r2SCAN meta-GGA gives MgAg2Au6 (C2/m) an unscreened Drude plasma energy of 7.91 eV, a minimum unscreened ħω_p over polarizations of 7.84 eV, a −Re(ε)/Im(ε) at a wavelength of 633 nm of 3.0, an opaque-surface solar absorptance α_sol of 19 %, a T_vis of a 10 nm film of 47 % and a hyperbolic bandwidth of 0.00 eV.
r2SCAN meta-GGA predicts that VMnFeIr (F-43m) has an Im ε_inter at ħω = 0.5 eV of 68, an Im ε_inter at ħω = 0.75 eV of 66, an Im ε_inter at ħω = 1 eV of 60, an Im ε_inter at ħω = 1.25 eV of 65, an Im ε_inter at ħω = 1.5 eV of 44 and an Im ε_inter at ħω = 2 eV of 37.
r2SCAN meta-GGA predicts that Ba3CaRhO6 (R-3c) has an abs(C_Q) for Ca of 5.95 MHz, a highest pure quadrupole resonance frequency of calcium of 1.28 MHz, a V_zz at the Rh nucleus of -17.3 ×10²¹ V/m², an EFG asymmetry parameter η at the Rh site of 0.09, a V_zz at the O nucleus of 9.58 ×10²¹ V/m² and an EFG asymmetry parameter η at the O site of 0.07.
r2SCAN meta-GGA gives EuRuO4 (Pbcn) a Ru–O nearest-neighbor distance of 1.88 Å and a Eu–O nearest-neighbor distance of 2.33 Å.
r2SCAN meta-GGA gives Au4Zn2In (R-3m) a Bader volume averaged over Au sites of 21.9 Å^3, a Bader volume averaged over Zn sites of 11.7 Å^3 and a Bader volume averaged over In sites of 16.6 Å^3.
r2SCAN meta-GGA gives Gd5Lu3O12 (I212121) a formation enthalpy of -3.8 eV/atom.
r2SCAN meta-GGA gives PbZnBP2O9 (P-1) a V_zz at the Pb nucleus of 9.20 ×10²¹ V/m², an EFG asymmetry parameter η at the Pb site of 0.57, a V_zz at the Zn nucleus of -3.01 ×10²¹ V/m², an EFG asymmetry parameter η at the Zn site of 0.94, an abs(C_Q) for Zn of 8.88 MHz and a highest pure quadrupole resonance frequency of zinc of 2.37 MHz.
r2SCAN + spin-orbit coupling gives K2LiPO4 (C2/m) a r²SCAN energy gap with spin-orbit interaction of 5.73 eV.
r2SCAN+rVV10 shifted to the HSE06 gap gives C5H8S2 (P21/c) a RI at 589 nm (vibration direction 21° from a) of 1.78, a refractive index along the b axis at 589 nm of 1.85 and a 589 nm refractive index for polarization 39° off the c-axis of 1.86.
r2SCAN meta-GGA predicts that TiVMnN (I4mm) has a Mn–N nearest-neighbor distance of 1.90 Å, a V–N nearest-neighbor distance of 1.99 Å and a Ti–N nearest-neighbor distance of 2.14 Å.
r2SCAN meta-GGA predicts that DyTl3 (Pm-3m) has a V_zz at the Dy nucleus of 0.00 ×10²¹ V/m², a V_zz at the Tl nucleus of 29.1 ×10²¹ V/m² and an EFG asymmetry parameter η at the Tl site of 0.00.
r2SCAN meta-GGA predicts that MnP-type rhodium monosilicide has a bulk modulus B of 212 GPa.